Simulation summary

LaMoO$_{3}$ (No. 62), temperature: 300 by Boltzmann equation in r2SCAN+U (remark: without scattering by spins) → average lattice thermal conductivity at 300 K (r2SCAN+U) 5.25 W/mK, κ$_{lat}$ along the lowest-conductivity axis (T = 300 K, BTE, r²SCAN+U) 5.05 W/mK, κ$_{L}$,max/κ$_{L}$,min at 300 K from the r²SCAN+U phonon BTE 1.07